Simulation summary

1. Si₂Cl₆* dissociation to 2 SiCl₃* on the Si termination of NbSi₂(10-12), precovered with 13.7 F per nm², 1.53 nm² of surface per periodic cell: harmonic transition-state theory on rev-vdW-DF2 (remark: this method missed its lab check on clean surfaces' barriers; the surface itself rearranges; the barrier may be too high, as the path starts above the reactants' lowest state; the layer rearranges into a higher form than its reference, and a lower one may exist; may include a further rebuilding of the surface; no saddle, and the path may rise further; may be too fast, as any rise to the separated fragments isn't counted) log10 of the forward rate constant in s⁻¹ (200 °C) -21.4, log10 of the forward rate constant in s⁻¹ (300 °C) -15.2, log10 of the forward rate constant in s⁻¹ (400 °C) -10.9
2. reaction CHCHCHCHCHCHO* + O* → CHCHCCHCHCHO* + OH* on the Rh(100) surface: harmonic transition-state theory on r2SCAN+rVV10//rev-vdW-DF2 (remark: the same calculation in rev-vdW-DF2 missed its lab check on barriers) log10 of the forward rate constant in s⁻¹ (200 °C, per site at unit coverages) -3.0, log10 of the forward rate constant in s⁻¹ (300 °C, per site at unit coverages) -0.2, log10 of the forward rate constant in s⁻¹ (400 °C, per site at unit coverages) 1.8, log10 of the backward rate constant in s⁻¹ (300 °C, per site at unit coverages) -3.1